| crystal | space group | case | functional | remark | ω_max(Γ) [cm⁻¹] |
|---|---|---|---|---|---|
| TiNiZnIn | F-43m | - | BEEF-vdW | without LO-TO splitting | 212 |
| GaAlN2 | R3m | +2% biaxial strain in the (10-10) plane | r2SCAN | without LO-TO splitting | 769 |